DFT results

formula	space group	system	functional	remark	result	expt.
monoclinic Pb6S5Se	C2/m	(010) surface plane, t_film = 12.6 Å	GGA-PBEsol	-	electron affinity χ 3.62 eV	-
orthorhombic SrBaF2Cl2	Imma	I incorporated on the Cl sublattice (9-fold site), 1/8 substitution	GGA-PBE	-	lattice parameter along the a axis 6.095 Å; cell parameter along the b axis 6.185 Å; unit-cell parameter c 14.76 Å; average distance from the impurity site to the 9 nearest atoms 3.398 Å; change in average atomic volume 4.049 %	-
cubic Li-Pt compound LiPt7	Fm-3m	Cu incorporated on the Pt sublattice (next to 2 Li and 10 Pt), 1/28 substitution	GGA-PBEsol	doubtful	ΔE_sub 0.12 eV	-
orthorhombic nickel palladium silicide NiPdSi2	Pmn2_1	(100) surface plane, t_film = 5.1 Å	GGA-PBEsol	-	mean nearest-neighbour distance 2.278 Å; film thickness (nucleus to nucleus) 3.413 Å; shortest interatomic contact 2.225 Å	-
hexagonal molybdenum tungsten selenide MoWSe4	P-6m2	S incorporated on the Se sublattice (next to 3 W), 1/16 substitution	r2SCAN+D3(BJ)	-	ΔE_sub -0.55 eV	-
gamma-InSe	R3m	-	SevenNet-0+D3(BJ) (machine-learned potential)	-	average volume per atom 29.8 Å³/atom	-
CdZnTe2	R3m	(11-20) surface, 6.8 Å film	PW91	-	VBM depth below vacuum 5.33 eV	-
chalcopyrite AlCuTe2	-	(110) surface plane, t_film = 6.4 Å	PBE+D4	-	calculated E_gap 0.16 eV	bulk AlCuTe2 (I-42d): band gap = 2.06 eV
Cr3Si-type PtTi3	-	Mg incorporated on the Ti sublattice, 1/24 substitution	PET-MAD-S 1.6 (machine-learned potential)	-	ΔE_sub 0.91 eV	-
monoclinic Ga2TeSe	Cm	-	PET-OMat-S+D3(BJ) (machine-learned potential)	-	bulk modulus K 25 GPa	-
tetragonal lanthanum silver copper antimonide La2AgCuSb4	P-4m2	neutral Cu vacancy, 32 atoms per supercell	GGA-PBE	-	mean outward NN displacement Δr around the defect -0.009 Å; largest host-atom relaxation distance 0.040 Å	-
monoclinic Pb5SnGe6Si8	Pm	-	PET-MAD-S 1.6 (machine-learned potential)	-	polycrystalline shear wave velocity 2.279 km/s; elastic Debye temperature θD 252.9 K	-
hcp Co	P63/mmc	(0001) surface, 6.0 Å film	PW91	doubtful: it includes the strain energy of another functional's geometry	surface energy σ 2.17 J m⁻²	Co (β (HCP), P63/mmc): mean surface energy = 2.1 J/m²
L10 PdPt	P4/mmm	neutral Pt-on-Pd antisite, 32-atom cell, Pd-rich	GGA-PBE	-	defect formation energy 0.07 eV	-
rhombohedral scandium aluminum arsenide ScAlAs2	R-3m	-	GGA-PBEsol	doubtful: it includes the strain energy of another functional's geometry	enthalpy of formation -0.77 eV per atom	-
B19 WIr	Pmma	(100) surface, 4.4 Å film	GGA-PBEsol	-	surface energy σ 2.90 J m⁻²	-
monoclinic indium gallium nitride In3GaN4	Cm	-	GGA-PBEsol	-	lattice parameter along the a axis 12.67 Å; cell parameter along the b axis 3.442 Å; unit-cell parameter c 5.980 Å; crystallographic density Dx 6.776 g/cc; mean nearest-neighbour distance 2.049 Å; ∠(a, c) of the conventional cell 117.9 degrees	-
LiLaSb2	P4/nmm	-	GGA-PBEsol	-	enthalpy of formation -0.93 eV per atom	-
monoclinic Li-Ag compound LiAg2	P2/m	(001) surface plane, t_film = 6.7 Å	DFT-LDA	-	mean nearest-neighbour distance 2.743 Å; film thickness (nucleus to nucleus) 4.656 Å; shortest interatomic contact 2.743 Å	-
MnFeCo2	Imm2	(010) surface, 4.0 Å film	GGA-PBE	-	E_vac − EF 4.32 eV	-
tetragonal Co-Ni-Al-In compound Co2Ni2Al3In	I4mm	-	PET-OMat-S (machine-learned potential)	-	average volume per atom 12.8 Å³/atom	-
tetragonal Pt5SbSi	P4/mmm	Ir incorporated on the Pt sublattice (11-fold site), 20% Ir doping	DFT-LDA	-	lattice parameter along the a axis 3.941 Å; unit-cell parameter c 7.006 Å; average distance from the impurity site to the 2 nearest atoms 2.441 Å; change in average atomic volume -1.120 %	-
orthorhombic barium aluminum arsenide Ba3AlAs3	Cmce	neutral As vacancy (next to 2 Al), 28 atoms per supercell	GGA-PBEsol	-	largest host-atom relaxation distance 0.481 Å	-
Y2In2AlGa3O12	R3	-	GGA-PBEsol	-	electron effective mass 0.30 m_0	-
In4GaAlN6	Cm	-	r²SCAN	-	average volume per atom 13.8 Å³/atom	-
Ga4P3N	P3m1	-	r²SCAN	-	calculated E_gap 0.00 eV	-
monoclinic Ge2BiSbTe5	Cm	(010) surface plane, t_film = 6.2 Å	HSE06@PBE	doubtful: differences from other cells or methods may come from unequal k-meshes, smearings or other settings	VBM depth below vacuum 4.85 eV	-
Pb2SnTiO6	R3m	-	revPBE	-	calculated widest DOS gap near the Fermi level EF 2.292 eV; calculated highest occupied to lowest unoccupied eigenvalue gap 2.292 eV	-
triclinic GeSi9C2	P1	neutral C vacancy (site 1 of 2), 24 atoms per supercell	r2SCAN+SOC	-	mean density of states in a window of roughly ±0.4 eV centred on EF 0.124 states/eV per atom	-
ScTaGaAl	Pmm2	(110) surface, 7.1 Å film	GGA-PBEsol	-	E_vac − EF 4.11 eV	-
rutile-type IrO2	-	(100) surface plane, t_film = 11.2 Å	MACE-MPA-0 (machine-learned potential)	-	surface energy σ 1.75 J m⁻²	-
orthorhombic hafnium zirconium oxide Hf3ZrO8	Pmm2	In incorporated on the Hf sublattice (site 1 of 2), 1/6 substitution	GGA-PBEsol	-	net magnetic moment of the simulation cell (spin only) 0.918 μB; largest local magnetic moment (spin contribution) 0.125 μB	-